DFT results

[VOF2(OH)2]²⁻ in aqueous solution, distorted trigonal bipyramidal, doublet by ωB97M-V/SMD//B3LYP-D4 with no outer waters -> IAO charge on V 1.46 e, ⟨q_IAO⟩ of the F ligands -0.72 e, q_IAO(O_oxo) -0.79 e, IAO group charge averaged over the hydroxide ligands -0.62 e, IAO charge on the most positive H 0.367 e, integrated spin density on V 1.06